Calculated properties

compound; space group; case; method; remark; result
monoclinic InGaZnO4 (IGZO); P2/m; F_O–F_i, ordered cation arrangement, at the O site with 2 Ga and 2 Zn nearest neighbours, mean distance 1.99 Å, net magnetization 2 μB in charge state +2 and 1 μB in charge state +1, metastable structure in charge state +1; DD-r²SCAN + one-dimensional multiphonon theory with HSE06 coupling; "from an extrapolated curve; other routes probably dominate; such values missed their lab check badly, and real capture can be far faster"; electron-capture cross section of the +2 charge state at 300 K, direct multiphonon process 2.7e-24 cm²
beta-gallium(III) oxide; -; Mg_Ga–S_O, charge 0, spin 1/2, on the O site with 3 Ga at a mean 1.91 Å and the Ga site with 6 O at a mean 2.00 Å, about C1 symmetry, nucleus: Ga with 4 O at 1.82 to 1.88 Å, 2.89 Å from the atom with the most spin; r²SCAN on HSE06 geometries; this charge is never the stable one; "C_Q(⁶⁹Ga) 17.1 MHz; spin density integrated over the atom's Voronoi cell -0.004 electrons"
gas-phase dissociative ionization e⁻ + LaCl3(OMe2) → LaCl2(OMe2) + Cl⁺ + 2 e⁻; -; -; CCSD(T)//ωB97X-D3(BJ); not checked against measurements; thermodynamic threshold (T = 0 K) 18.42 eV
NH2/H-terminated AlN(10-10) surface, with one NH2 atop every topmost Al and one H atop every topmost N; -; recoil ejection of NH from the surface, whole NH group kicked along the outward surface normal, 3 N–Al bonds to the surface, group's N atom 2.61 Å below the topmost atom, 0.93 nm² cell, 0 K; r²SCAN molecular dynamics; not checked against measurements; estimated outward kinetic energy of the ejected NH after a recoil of 11.36 eV 0.60 eV